DFT results

We ran r2SCAN+D3(BJ) on GaSCl in P21/m and found that its theoretical band gap is 3.07 eV.